| formula | functional | barrier height for holes going from MgGeN2 to Si [eV] | barrier height for electrons going from Si to MgGeN2 [eV] |
|---|---|---|---|
| orthorhombic MgGeN2(010)/cubic Si(110) heterointerface | r²SCAN+rVV10 with HSE06 band edges | -2.18 | 0.872 |